{"compound": "an isolated pair of neutral He and Mn atoms", "system": "lowest electronic state found, the interaction energy over the bare nuclei's repulsion", "method": "scalar-relativistic r2SCAN", "remark": "not checked against measurements", "screening function of the repulsive pair potential at 0.6 Å": 0.0612, "screening function of the repulsive pair potential at 0.7 Å": 0.0445, "screening function of the repulsive pair potential at 0.8 Å": 0.0324, "screening function of the repulsive pair potential at 0.9 Å": 0.0234, "screening function of the repulsive pair potential at 1 Å": 0.0170, "screening function of the repulsive pair potential at 1.1 Å": 0.0126}
{"compound": "amorphous phase of InGaZnO4 (3 K/ps quench)", "system": "O atom (bonded to 1 In, 1 Ga and 1 Zn; 2.96 Å from the defect) at an O vacancy holding two H (charge +2; as one H on metal and a hydroxyl; the missing O was bonded to 1 In, 1 Ga and 1 Zn; nearest metals In at 2.0 Å, Ga at 2.0 Å, Zn at 2.5 Å, Zn at 2.9 Å and Ga at 2.9 Å)", "method": "LAK on r2SCAN geometries", "remark": "such values missed their lab check; a learned potential made the glass", "nuclear quadrupole coupling constant C_Q of ¹⁷O [MHz]": 5.24}